Calculated properties

We ran r2SCAN, harmonic on MAX-phase Ti$_{2}$GaC (element: Ga) and found that its r2SCAN rms vibrational amplitude of Ga per Cartesian direction at 298 K is 0.092 Å. We ran r2SCAN, harmonic on hexagonal Dy1 Ga2 (P6/mmm) (element: Ga) and found that its r2SCAN rms vibrational amplitude of Ga per Cartesian direction at 298 K is 0.102 Å.